DFT results

According to mBJ, Ag2NbAsO6 [P-1] has a calculated direct gap Eg,dir of 2.517 eV.